PbCdKCsO$_4$ [P2/m] | GGA-PBEsol | bulk modulus 78 GPa
chalcopyrite SnCdSb$_2$ | WC | bulk modulus 43 GPa
ZnHg$_2$CdS$_4$ [P3m1] | Stillinger-Weber (force field) | bulk modulus 75 GPa
Al$_5$RhY [P4/mmm] | LDA | bulk modulus 106 GPa
Zn$_2$Au$_2$Mg$_3$ [Cmmm] | GGA-PBEsol | bulk modulus 81 GPa
Al$_7$As$_5$Sb$_2$ [Imm2] | SevenNet-l3i5+D3(BJ) (machine-learned potential) | bulk modulus 65 GPa
Sn$_2$Sc$_8$Se$_3$S$_3$ [C2/m] | PET-MAD-S 1.6 (machine-learned potential) | bulk modulus 74 GPa
SnLiRbCl$_6$ [P312] | SevenNet-l3i5+D3(BJ) (machine-learned potential) | bulk modulus 16 GPa
Ga$_6$Pt$_2$Ni$_2$La [Amm2] | SevenNet-0 (machine-learned potential) | bulk modulus 115 GPa
NiFr$_2$H$_3$F [Fmm2] | PET-MAD-S 1.6 (machine-learned potential) | bulk modulus 15 GPa
MgPt2Si2 [C2/m] | GGA-PBEsol | bulk modulus 147 GPa
TiP2S6 [R3] | rVV10 | bulk modulus 23 GPa